First-principles data

orthorhombic TiSi2 (titanium disilicide) (Cmcm), vacancy–carbon complex (v(Si)–C(i)), vacancy on the 4c Si site whose nearest neighbor is Si at 2.51 Å, in a hole beside the vacant site
functional: PBEsol
remark: not checked against measurements
formation energy relative to that of C on Si's site, at the 4c Si site whose nearest neighbor is Si at 2.51 Å: -0.31 eV
formation energy relative to that of C's most stable site (extreme Ti-rich limit, where a native defect costs no energy): 0.84 eV
formation energy relative to that of C's most stable site (extreme Si-rich limit, where a native defect costs no energy): 1.61 eV
formation energy relative to that of C's most stable site (chemical potentials midway between their two extremes): 0.84 eV